DFT results

| Crystal | Symmetry | Theory | Pugh's ductility index (B/G) | Longitudinal speed of sound [km/s] | Transverse acoustic velocity [km/s] | Mean sound speed [km/s] | Debye temperature TD [K] | Minimal lattice thermal conductivity (k_min) [W/m·K] |
|---|---|---|---|---|---|---|---|---|
| Bi2O6PdZn | R3 | r²SCAN | 3.11 | 4.28 | 2.03 | 2.29 | 292 | 0.86 |